Calculated properties

Q: What does DFT (r2SCAN) give for the Pd6Si(110) surface (space group Cmcm)?
A: The surface formation energy is 1.5 J/m^2.

Q: What does DFT (r2SCAN) give for the La2MgPd2(301) surface (space group P4/mbm)?
A: The surface formation energy is 1.0 J/m^2.

Q: What does DFT (r2SCAN) give for the K3CuS2(10-10) surface (space group R-3c)?
A: The surface formation energy is 0.4 J/m^2.

Q: What does DFT (r2SCAN) give for the (20-1) surface of Sr2ZnTeO6 (space group C2/m) (remark: perhaps lowered by a distortion)?
A: The surface formation energy is 1.1 J/m^2.

Task: estimate the DFT (r2SCAN) result for the NaYIrO4(011) surface (space group Amm2).
Answer: surface formation energy 1.1 J/m^2

Q: What does DFT (r2SCAN) give for the Ba2FeNbO6(110) surface (space group Fm-3m) (remark: may be polar)?
A: The surface formation energy is 2.5 J/m^2.

Task: estimate the r²SCAN+rVV10 result for the Ag2InGaTe4(100) surface (space group I-4) (remark: perhaps lowered by a distortion).
Answer: surface formation energy 0.6 J/m^2

Task: estimate the r²SCAN+rVV10 result for the (211) surface of ZnAs2 (space group I4122).
Answer: surface formation energy 0.7 J/m^2

Task: estimate the DFT (r2SCAN) result for the Sc4TeS2(131) surface (space group Cmcm).
Answer: surface formation energy 0.8 J/m^2

Task: estimate the r²SCAN+rVV10 result for the Rb2Zn3S4(001) surface (space group Ibam).
Answer: surface formation energy 0.4 J/m^2

Q: What does DFT (r2SCAN) give for the Ba8Zn15SnO24(111) surface (space group Fmm2)?
A: The surface formation energy is 0.7 J/m^2.

Q: What does DFT (r2SCAN) give for the Cu2In2Se3S(101) surface (space group C2)?
A: The surface formation energy is 0.5 J/m^2.

Q: What does r²SCAN+rVV10 give for the (010) surface of BaYCuTe3 (space group Cmcm)?
A: The surface formation energy is 0.6 J/m^2.

Q: What does DFT (r2SCAN) give for the (100) surface of La4Rh3 (space group I-43d) (remark: perhaps lowered by a distortion)?
A: The surface formation energy is 0.9 J/m^2.

Task: estimate the r²SCAN+rVV10 result for the Zr2Pd(211) surface (space group Fd-3m).
Answer: surface formation energy 2.1 J/m^2

Task: estimate the DFT (r2SCAN) result for the ErFe5Al7(101) surface (space group Imm2).
Answer: surface formation energy 1.9 J/m^2